When the (001) surface of Rh2Pt3 [I4/mmm] (9.7 Å film) is calculated with r²SCAN, the work function is 5.65 eV.
When a Zn atom occupying a Cu lattice site in stannite-type Cu<sub>2</sub>CoSnSe<sub>4</sub> (1 out of 8) is calculated with r2SCAN+rVV10 (remark: doubtful), the net spin moment of the cell is 0.000 μB and the largest spin moment on one atom is 2.257 μB.
We ran GGA-PBEsol on monoclinic Fe<sub>2</sub>Pt<sub>4</sub>Ni<sub>3</sub> [C2/m, #12] and found that its lowest optical phonon at the zone centre (negative if imaginary) is 86.13 cm⁻¹.
When an As atom occupying an O lattice site (site 1 of 4) in monoclinic MgNiP<sub>2</sub>O<sub>7</sub> [C2, #5] (1 out of 21) is calculated with DD-RSH-CAM, the theoretical widest gap near the Fermi level is 3.689 eV, the theoretical gap between filled and empty levels is 3.689 eV, the net spin moment of the cell is 7 μB and the largest spin moment on one atom is 1.858 μB.